Calculated properties

## CdBeS₂(210) surface in Pna2₁
r2SCAN+rVV10 results
surface energy per unit area: 0.64 J/m²

## CoRuP₂ in Pmc2₁
r²SCAN results
net spin moment: 0.00 μ_B/atom

## K₄LiCuAs₂ in C2/m
r²SCAN results
net spin moment: 0.00 μ_B/atom

## Hf₄Tl₃C₂ in P6̄m2
r²SCAN results
net spin moment: 0.00 μ_B/atom

## Bi₇Se₁₁ in P3̄m1
r2SCAN+rVV10 results
remark: the magnetic order is undecided
maximum local magnetic moment: 0.12 μB
magnetization: 0.01 T
magnitude of the spin polarisation of the Fermi-level density of states: 16 %

## Sr₃Ni₄ in P31m
r2SCAN+rVV10 results
remark: the magnetic order is undecided
net spin moment: 0.12 μ_B/atom

## BaCu₂O₂ in I4₁/amd, N_O center
r2SCAN, against HSE06's band edges results
ionisation energy of the defect's deepest level with respect to the closer band edge: 1.13 eV
dopant acceptor ionisation energy from the valence-band edge: 1.45 eV

## K₃Ba₂La₃Pt₄Zn₄C₁₂ in P3m1
r2SCAN+rVV10 results
E_form: -0.42 eV/atom

## NbReSi in P-62m, (11-21) surface
RPBE results
RPBE ΔE_ads(*C): 1.08 eV
RPBE ΔE_ads(*O): -1.18 eV
RPBE adsorption energy difference E_ads(C) − E_ads(O): 2.26 eV

## CdBe4Te5 in Cmc21
r2SCAN+rVV10 results
density ρ: 5.34 g/cc
E_hull (compound itself excluded from the hull): 28 meV/atom
cohesive energy per atom: 3.38 eV/atom

## K₅Pt₂Au(HSO₃)₂(SO₃)₂Cl₄ in P1
r²SCAN results
volume per atom: 18.9 Å³/atom

## VP₂O₇ in P1̄
HSE results
theoretical band gap E_g: 2.93 eV